Simulation summary

Calculations on GaRhCl6 (C2) with r²SCAN+rVV10 yield a hole density-of-states effective mass of 4.3 m0, a N_v at room temperature of 2.2e+20 per cm³ and an energy separation between the two highest valence bands of 0.12 eV.
With r²SCAN, we obtain for LaAgMo2O8 (I-4) an incompressibility of 82 GPa.
With r²SCAN+U, we obtain for BaV7O9 (P4/mmm) a max. atomic-sphere spin moment m_s of 1.42 μB.
Calculations on MnRh2Se4 (Fd-3m) with r²SCAN yield a ΔE to next VB (same spin) of 0.00 eV.
With r²SCAN, we obtain for MgHf4Co5 (P4/mmm) an absolute local spin moment on Hf including SOC of 0.19 μB.
With r²SCAN+rVV10, we obtain for ReSbOF10 (Cmmm) a mean Bader effective charge Q_B of Re of 3.38 e, a mean Bader effective charge Q_B of Sb of 3.39 e, a mean Bader effective charge Q_B of O of -0.56 e and a mean Bader effective charge Q_B of F of -0.62 e.
Calculations on TaMnP (P-62m) with r²SCAN yield an electric field gradient V_zz at Ta of -11.5 ×10²¹ V/m², a tantalum electric field gradient (EFG) asymmetry parameter of 0.98, a magnitude of C_Q(Ta) of 880 MHz, a maximum tantalum nuclear quadrupole resonance (NQR) frequency of 169 MHz, an electric field gradient V_zz at Mn of 1.10 ×10²¹ V/m² and a manganese electric field gradient (EFG) asymmetry parameter of 0.72.
Calculations on Sr2Au6ZnSi (R-3m) with r²SCAN yield a mean Bader effective charge Q_B of Sr of 1.50 e, a mean Bader effective charge Q_B of Au of -0.79 e, a mean Bader effective charge Q_B of Zn of 0.46 e and a mean Bader effective charge Q_B of Si of 1.27 e.
Calculations on Ag3NbCl2F6 (C2/m) with r²SCAN yield a shortest Nb–F bond length of 1.90 angstrom and a shortest Ag–Cl bond length of 2.46 angstrom.
Calculations on La2NiSi (R3m) with r²SCAN yield a local magnetic moment on Ni of -0.04 μB.
Calculations on triclinic KGdMo2O8 with r²SCAN shifted to the HSE06 gap yield a static index of refraction (electronic only) of 2.02, an ε_inf of 4.07, a n(589 nm) of 2.07, a Δn (long-wavelength limit) of 0.040, a refractive-index anisotropy at 589 nm of 0.043 and an Abbe number of 29.
Calculations on PbNpO2(TeO3)2 (C2/m) with HSE yield a calculated minimum vertical gap between the valence and conduction bands of 3.06 eV.
With r²SCAN+U+rVV10, we obtain for Rb2KVI6 (R-3) an I 5p orbital occupancy per atom of 5.5 and a VBM-referenced center of mass of the occupied I 5p partial DOS of -1.23 eV.
Calculations on TaNiIr (Cmcm) with r²SCAN yield an Im ε_inter at ħω = 3 eV of 19 and an Im ε_inter at ħω = 5 eV of 13.
With r²SCAN, we obtain for Ca3LaPt8 (R3m) a bandgap calculated with spin–orbit coupling (SOC) of 0.00 eV.
With r²SCAN, we obtain for BaSr2In6 (P6/mmm) a 5d-projected local density of states at the Fermi level per eV per barium atom of 0.62, a 4d-projected local density of states at the Fermi level per eV per strontium atom of 0.58, a 5s-projected local density of states at the Fermi level per eV per indium atom of 0.006 and a 5p-projected local density of states at the Fermi level per eV per indium atom of 0.52.
With r²SCAN+rVV10 shifted to the HSE06 gap, we obtain for C3H3NO2S2 (P21/c) a 589 nm refractive index along an indicatrix axis inclined at 8° to a of 1.75, a refractive index along the b axis at 589 nm of 2.08 and a refractive index at 589 nm for light polarized nearly perpendicular to the ab plane of 2.73.
With r²SCAN+rVV10, we obtain for FeTaTe2 (P21/c) a DOS at the Fermi level of 0.21 per eV per atom.
Calculations on YSc4Ga5 (P4/mmm) with r²SCAN yield a mean Bader effective charge Q_B of Y of 1.38 e, a mean Bader effective charge Q_B of Sc of 1.37 e and a mean Bader effective charge Q_B of Ga of -1.38 e.
Calculations on Rb3Tl2Br9 (P-3m1) with HSE yield a calculated band gap E_g of 0.84 eV.
Calculations on filled skutterudite ThFe4P12 with HSE yield a calculated minimum vertical gap between the valence and conduction bands of 1.27 eV, a bandgap calculated with spin–orbit coupling (SOC) of 1.07 eV and a calculated SOC-corrected minimum direct gap of 1.26 eV.
Calculations on TiGeSi (C2/c) with r²SCAN yield an electric field gradient V_zz at Ti of 1.48 ×10²¹ V/m², a titanium electric field gradient (EFG) asymmetry parameter of 0.86, a magnitude of C_Q(Ti) of 8.83 MHz, a maximum titanium nuclear quadrupole resonance (NQR) frequency of 1.74 MHz, an electric field gradient V_zz at Ge of -9.93 ×10²¹ V/m² and a germanium electric field gradient (EFG) asymmetry parameter of 0.48.
Calculations on Yb2Zn3Ge3 (C2/m) with r²SCAN yield an atomic volume of 19.2 Å^3/atom.
With r²SCAN, we obtain for CaMg2Pt2 (I4/mmm) an incompressibility of 81 GPa.